Simulation summary

Within r²SCAN+rVV10, U3HgRb2Se8 [P1, no. 1] is found to have an energy above the ground-state hull of 116 meV/atom, a cohesive energy of 4.26 eV/atom, a density of 5.89 g/cm3 and a formation energy with SOC of -1.270 eV/atom.
HfMgSc3 [P21/m, no. 11] was studied in r2SCAN, where its ΔEf equals 0.04 eV/atom.
Zn2PdNb [P4/mmm, no. 123] was studied in r2SCAN, where its ħω_p (intraband, unscreened) equals 5.35 eV, its smallest principal value of unscreened ħω_p equals 4.85 eV, its lowest plasmon frequency equals 16.12 eV, its −Re(ε)/Im(ε) at a wavelength of 633 nm equals 0.46, its solar absorptance of an opaque sample equals 38 % and its visible transmittance T_vis at a film thickness of 10 nm equals 37 %.
Within r²SCAN shifted to the HSE06 gap + SOC, Ba5Bi3F [I4/mcm] is found to have a computed absorption onset energy minus bandgap of 0.12 eV, a direct optical absorption onset E_onset at 10 μm⁻¹ of 1.23 eV, an absorption coefficient at 589 nm from direct transitions of 32 per μm and an ideal PCE at 0.5 μm absorber thickness (direct transitions only) of 16.5 %.